First-principles data

Formula  Space group  Theory  Unscreened plasma frequency [eV]  Square root of the mean-square Fermi velocity [×10⁶ m/s]  ħω_ln [meV]  Allen–Dynes root-mean-square phonon frequency ω2 [meV]  λ⟨ω²⟩ [meV²]  Median phonon energy weighted by α²F(ω)/ω [meV]
Rh-Sn compound RhSn  P213, no. 198  DFT-r2SCAN  1.9  0.32  14  16  40  15